DFT results

ordered SnS0.75Te1.25 [#6] was studied in r²SCAN (remark: doubtful: it includes the strain energy of another functional's geometry), where its E_form equals -0.2 eV atom⁻¹.

CrN5Ti4 [#87] was studied in LAK (remark: doubtful: it includes the strain energy of another functional's geometry), where its E_form equals -1.6 eV atom⁻¹.

Within r²SCAN, Al2CuNi [#123] is found to have an E_form of -0.5 eV atom⁻¹.

SnSiO4 [Cmmm] was studied in MS2, where its E_form equals -2.1 eV atom⁻¹.

Within PET-MAD-S 1.6 (machine-learned potential), CuLi2P [#225] is found to have an E_form of -0.3 eV atom⁻¹.

Within LDA, HfO8TaZr2 [#21] (remark: doubtful: it includes the strain energy of another functional's geometry) is found to have an E_form of -3.5 eV atom⁻¹.

AlGa3In2N6 [#157] was studied in PET-OMat-S+D3(BJ) (machine-learned potential), where its E_form equals -0.5 eV atom⁻¹.

An ultrathin sheet of Se2SiSn2Te4 was studied in r²SCAN, where its E_form equals -0.1 eV atom⁻¹.

Within PET-OMAD-S+D3(BJ) (machine-learned potential), CaSbSe3 [#148] is found to have an E_form of -0.7 eV atom⁻¹.

Within LDA, Hg3SeTe2 [P3m1] is found to have an E_form of -0.2 eV atom⁻¹.

Mo3ReS8 [#44] was studied in GGA-PBEsol (remark: doubtful: it includes the strain energy of another functional's geometry), where its E_form equals -0.9 eV atom⁻¹.

Within r²SCAN, HfN4Ti2Zr [#65] is found to have an E_form of -1.9 eV atom⁻¹.

Within GGA-PBEsol, AlCuPt [#216] is found to have an E_form of -0.2 eV atom⁻¹.

Ge2Ga2S5 [P-3m1] was studied in SevenNet-l3i5 (machine-learned potential) (remark: doubtful: it includes the strain energy of another functional's geometry), where its E_form equals -0.4 eV atom⁻¹.

AlCuLa4O8 [#12] was studied in WC (remark: doubtful: it includes the strain energy of another functional's geometry), where its E_form equals -3.0 eV atom⁻¹.

FeLaMn12 [#226] was studied in GGA-PBE, where its E_form equals 0.1 eV atom⁻¹.

Within LAK, Al2O6SrZr [#123] (remark: doubtful: it includes the strain energy of another functional's geometry) is found to have an E_form of -3.3 eV atom⁻¹.

Within rev-vdW-DF2, Cu2O4SnZn [#99] is found to have an E_form of -0.9 eV atom⁻¹.

BaBiCdF [#129] was studied in PET-MAD-S 1.6 (machine-learned potential), where its E_form equals -2.0 eV atom⁻¹.

PbGeAs2 [R3m] was studied in PET-OMAD-S+D3(BJ) (machine-learned potential), where its E_form equals 0.2 eV atom⁻¹.

Within GGA-PBE, Hf2N7Zr5 [#12] (C2/m configuration, 33% heteroatomic pairs) is found to have an E_form of -2.0 eV atom⁻¹.

Ge4MoTi [#13] was studied in BLYP, where its E_form equals 0.0 eV atom⁻¹.

Within GGA-PBE, Al6As6InP [#44] is found to have an E_form of -0.5 eV atom⁻¹.

B3InN4 [#215] was studied in GGA-PBEsol, where its E_form equals -0.4 eV atom⁻¹.